First-principles data

TlTaBr$_6$ (C2/c)
functional: r²SCAN+rVV10
electron effective mass: 1.50 m_0